Calculated properties

Q: What does DFT-LDA give for a neutral selenium-on-bismuth antisite defect (Se(Bi)) (site 1 of 2) in parkerite-type Ni₃Bi₂Se₂ (28-atom cell, from the pure elements) (remark: doubtful: it includes the strain energy of another functional's geometry)?
A: The formation energy is 0.46 eV.

Q: What does PET-OMat-S (machine-learned potential) give for the neutral copper self-interstitial (Cuᵢ) in SrCuCrS₃ (P2₁/m) (24-atom cell, from the pure elements)?
A: The formation energy is 1.29 eV.

Q: What does DFT-LDA give for a neutral magnesium vacancy (V(Mg)) in Mg₂CdZn₂Se₅ (I4̄m2) (30-atom cell, from the pure elements) (remark: doubtful: it includes the strain energy of another functional's geometry)?
A: The formation energy is 5.08 eV.

Q: What does r²SCAN give for a neutral iridium vacancy (V(Ir)) (site 1 of 3) in Sc₃Ir₂Co (P3̄m1) (36-atom cell, from the pure elements)?
A: The formation energy is 3.55 eV.

Task: estimate the SevenNet-l3i5 (machine-learned potential) result for a neutral In-on-As antisite in In2Ga2AsSb3 (Amm2) (32-atom cell, from the pure elements).
Answer: formation energy 0.95 eV

Q: What does HSE give for a neutral antimony vacancy (V(Sb)) (8-fold site) in BaCaZnSb₂ (Cmc2₁) (30-atom cell, from the pure elements) (remark: doubtful: it includes the strain energy of another functional's geometry)?
A: The formation energy is 3.17 eV.

Task: estimate the rev-vdW-DF2 result for the neutral molybdenum self-interstitial (Moᵢ) in TaMo₃S₇Te (P3m1) (36-atom cell, from the pure elements) (remark: doubtful: it includes the strain energy of another functional's geometry).
Answer: formation energy 2.97 eV

Task: estimate the r2SCAN+D3(BJ) result for a neutral barium vacancy (V(Ba)) (3-fold site) in Ba₂HgAsSb (P1̄) (30-atom cell, from the pure elements).
Answer: formation energy 5.01 eV

Task: estimate the vdW-DF2 result for a neutral tantalum vacancy (V(Ta)) in TaW₆Al (P4/mmm) (32-atom cell, from the pure elements) (remark: doubtful: it includes the strain energy of another functional's geometry).
Answer: formation energy 2.20 eV

Q: What does r²SCAN give for a neutral tin vacancy (V(Sn)) in CuSnBiSe₃ (P2₁/m) (24-atom cell, from the pure elements)?
A: The formation energy is 0.39 eV.

Task: estimate the DFT-LDA result for a neutral O interstitial in VTiTaC3 (P3m1) (24-atom cell, from the pure elements) (remark: doubtful: it includes the strain energy of another functional's geometry).
Answer: formation energy 1.47 eV

Q: What does GAM give for a neutral palladium vacancy (V(Pd)) (13-fold site) in MgPd₅Zn₂ (I4/mmm) (32-atom cell, from the pure elements) (remark: doubtful: it includes the strain energy of another functional's geometry)?
A: The formation energy is 1.82 eV.

Q: What does BEEF-vdW give for a neutral S vacancy (site 2 of 4) in TaW2S4Se2 (Cm) (27-atom cell, from the pure elements) (remark: doubtful: it includes the strain energy of another functional's geometry)?
A: The formation energy is 2.95 eV.

Task: estimate the r²SCAN result for a neutral cobalt-on-nickel antisite defect (Co(Ni)) in Fe₄Co₃Ni (Pmmm) (32-atom cell, from the pure elements).
Answer: formation energy -0.55 eV

Q: What does TPSS give for a neutral indium-on-iron antisite defect (In(Fe)) in TaFe₄In (F4̄3m) (24-atom cell, from the pure elements) (remark: doubtful: it includes the strain energy of another functional's geometry)?
A: The formation energy is 1.55 eV.

Q: What does r2SCAN+D3(BJ)-ATM give for a neutral oxygen vacancy (V(O)) in Sc₂BiO (P4/nmm) (32-atom cell, from the pure elements)?
A: The formation energy is 6.13 eV.

Task: estimate the r²SCAN result for a neutral Zn vacancy in Ti2ZnSn (P4/mmm) (32-atom cell, from the pure elements).
Answer: formation energy 1.88 eV

Q: What does HSE give for a neutral nickel-on-iron antisite defect (Ni(Fe)) in Hf₃Fe₂Ni (P4/mmm) (24-atom cell, from the pure elements) (remark: doubtful: it includes the strain energy of another functional's geometry)?
A: The formation energy is -0.92 eV.

Task: estimate the r2SCAN+D4 result for a neutral cesium vacancy (V(Cs)) in CsGaBiH (P3m1) (36-atom cell, from the pure elements) (remark: doubtful).
Answer: formation energy 2.27 eV

Task: estimate the optB88-vdW result for a neutral zirconium-on-antimony antisite defect (Zr(Sb)) in Zr₄AlC₂Sb (P6̄m2) (32-atom cell, from the pure elements) (remark: doubtful: it includes the strain energy of another functional's geometry).
Answer: formation energy 1.40 eV

Q: What does r²SCAN give for the neutral manganese self-interstitial (Mnᵢ) in Ag₂MnGeTe₄ (I4̄2m) (32-atom cell, from the pure elements)?
A: The formation energy is 0.64 eV.

Task: estimate the HSE result for a neutral calcium-on-tungsten antisite defect (Ca(W)) in CaW₂B₆ (Immm) (27-atom cell, from the pure elements) (remark: doubtful: it includes the strain energy of another functional's geometry).
Answer: formation energy 3.97 eV

Task: estimate the MACE-MPA-0 (machine-learned potential) result for the neutral carbon self-interstitial (Cᵢ) in Zr₃AlC (Cmcm) (30-atom cell, from the pure elements).
Answer: formation energy 0.05 eV

Task: estimate the HSE result for the neutral antimony self-interstitial (Sbᵢ) in ScSb (P6₃/mmc) (32-atom cell, Sb-rich) (remark: doubtful: it includes the strain energy of another functional's geometry).
Answer: formation energy 2.75 eV

Q: What does HSE give for a neutral V vacancy (12-fold site) in V (Pm-3n) (32-atom cell, from the pure elements) (remark: doubtful: it includes the strain energy of another functional's geometry)?
A: The formation energy is 2.90 eV.

Q: What does HSE give for a neutral tellurium vacancy (V(Te)) (site 2 of 2) in Y₈Si₃PTe₄ (R3̄m) (32-atom cell, from the pure elements) (remark: doubtful: it includes the strain energy of another functional's geometry)?
A: The formation energy is 4.21 eV.

Q: What does GGA-PBEsol give for a neutral silver-on-iodine antisite defect (Ag(I)) (site 2 of 2) in AgGaBr₂I₂ (P1) (30-atom cell, from the pure elements)?
A: The formation energy is 1.91 eV.

Task: estimate the DFT-LDA result for a neutral oxygen interstitial (Oᵢ) in Ti₆NiBi₂ (P31m) (27-atom cell, from the pure elements) (remark: doubtful: it includes the strain energy of another functional's geometry).
Answer: formation energy -4.91 eV

Q: What does r²SCAN give for a neutral La-on-Ga antisite (5-fold site) in La2Pt4ZnGa3 (P-4m2) (30-atom cell, from the pure elements)?
A: The formation energy is 1.57 eV.

Task: estimate the DFT-LDA result for a neutral V vacancy (site 1 of 2) in ZrV3C4 (R-3m) (32-atom cell, from the pure elements) (remark: doubtful: it includes the strain energy of another functional's geometry).
Answer: formation energy 6.50 eV

Task: estimate the r²SCAN result for the neutral hydrogen self-interstitial (Hᵢ) in NaCaIrH₆ (F4̄3m) (72-atom cell, from the pure elements).
Answer: formation energy 2.37 eV

Task: estimate the r2SCAN+rVV10 result for a neutral sulfur vacancy (V(S)) in Rb₂Ni₃S₄ (Fmmm) (36-atom cell, from the pure elements).
Answer: formation energy 2.71 eV